the study of adsorption in HSE06 (starting from r2SCAN's structures) gives the NiTi2Si2(20-1) surface (space group C2/m) a DFT-HSE06 adsorption energy of atomic chlorine of -2.001 eV.
the study of adsorption in HSE06 (starting from r2SCAN's structures) gives the (100) surface of Ti3AlC (space group Pm-3m) a DFT-HSE06 adsorption energy of atomic chlorine of -2.368 eV.
the study of adsorption in HSE06 (starting from r2SCAN's structures) gives the MAX-phase GaTi2C(10-10) surface a DFT-HSE06 adsorption energy of atomic chlorine of -2.17 eV.
the study of adsorption in HSE06 (starting from r2SCAN's structures) predicts that the Ni5Pr2B4(001) surface (space group C2/m) has a DFT-HSE06 adsorption energy of atomic chlorine of -2.67 eV.